DFT results

With DFT-r2SCAN, we obtain for an O atom (bonded to 2 Ga and 2 Zn; to 2 Ga and 1 Zn without the defect; 3.40 Å from the defect) at interstitial H (charge +1; as a hydroxyl; nearest metals Zn at 2.5 Å, In at 2.6 Å, Ga at 3.0 Å, In at 3.0 Å and In at 3.2 Å) in a-InGaZnO4 (remark: not checked against measurements; a learned potential made the glass; includes a lasting rearrangement of the glass; without the cell's charged background, about 0.2 eV higher per unit of positive charge; with the core hole its sign may differ) an initial-state O 1s binding-energy shift (relative to its element's mean in the defect-free film) of 0.64 eV and an initial-state O 1s binding-energy shift (relative to the same atom without the defect) of 0.66 eV.